Simulation summary

## AgZn2AlS4 (space group I-42m)
r2SCAN+D3(BJ) results
static permittivity: 8